RPBE run on hexagonal Co [P63/mmc, #194], He bound to a monovacancy, ferromagnetic phase, 12 Co in the first coordination shell of He finished: minimum He-Co distance = 2.53 Å, He–vacancy distance (vacancy on the nearest ideal Co site) = 0.00 Å